Computed values

formula	space group	case	experiment	functional	remark	result
Ge2C	P4_2/ncm	-	-	HSE	-	calculated energy gap 1.9 eV
K-Au compound K2Au3	Immm	-	-	r²SCAN	-	ΔH_f -0.4 eV/atom
TlAsO4	I-4	-	-	r²SCAN	-	electron density-of-states effective mass 0.52 m0; electron effective mass in the lightest direction 0.49 m0; electron effective mass in the heaviest direction 0.61 m0; energy of the next band above the CBM at the same k-point, relative to the CBM 5.00 eV; m*_DOS,h 3.20 m0; hole effective mass in the lightest direction 3.19 m0
Ca-Pb compound CaPb	P4/mmm	-	-	r²SCAN	-	density 6.98 g cm⁻³; formation energy ΔE_cp relative to the most competing phases -41 meV atom⁻¹; E_coh 3.11 eV/atom; DOS at the Fermi level 0.33 per eV per atom
potassium thallium bismuth sulfide (KTlBi2S4)	P2/m	-	-	r2SCAN+rVV10	-	mean atomic volume 27 Å^3/atom
barium gallium telluride (BaGa2Te4)	Cccm	-	-	r2SCAN, of the electrons alone, at long wavelengths	-	optical anisotropy Δn 0.402; refractive index 2.749
double perovskite Ba2ScTaO6	-	-	-	r²SCAN	without LO-TO splitting	highest-frequency Γ mode without LO–TO splitting 812 1/cm
CaAl2O4	P63	-	CaAl2O4 (P21/c): density 2.98 g/cm³ (printed as relative density)	r²SCAN	-	density 2.94 g cm⁻³; formation energy ΔE_cp relative to the most competing phases 20 meV atom⁻¹; E_coh 6.25 eV/atom
Cd2SbI	P41212	-	-	r2SCAN+rVV10	-	effective hole mass m_h* along the direction of largest mass 3.11 m0; separation ΔE between the top valence band and the next lower band at the hole band edge 0.20 eV; smallest splitting between the lowest and next conduction bands near the conduction band minimum 0.98 eV; minimum energy spacing between the highest and second-highest valence bands near the band edge 0.09 eV; magnitude of the exchange splitting of the conduction band edge 0.00 eV; abs(E_v↑ − E_v↓) 0.00 eV
calcium magnesium titanium oxide (CaMgTi2O6)	R3	-	-	DD-r2SCANH	-	DD-r2SCANH minimum direct gap minus fundamental gap 0.03 eV
CaZr2I4Cl2	P-3m1	temperature: 300	-	Boltzmann equation in PET-MAD, on a structure that the potential relaxed and DFT didn't	-	mean lattice thermal conductivity κ_L at 300 K (BTE, machine learning potential) 6.04 W/m-K; κ_ph at 300 K along the most thermally conductive direction, from the BTE using a machine learning potential (MLP) 8.95 W/m-K; lowest principal lattice thermal conductivity (LTC) at 300 K from a phonon BTE calculation with a machine learning potential (MLP) 0.22 W/m-K; ratio of κ_L along the most conductive direction to that along the least conductive at 300 K (Boltzmann transport, ML interatomic potential) 39.98; isotopically pure mean κ_L at 300 K (MLIP, BTE) 6.10 W/m-K; mode-averaged relative phonon linewidth ⟨Γ/ω⟩ (MLFF + BTE, 300 K) 1.4 %
titanium indium boride (Ti2InB2)	P6_3/mmc	-	-	r2SCAN+rVV10	-	density 6.02 g cm⁻³; formation energy ΔE_cp relative to the most competing phases -22 meV atom⁻¹; E_coh 5.83 eV/atom; DOS at the Fermi level 0.29 per eV per atom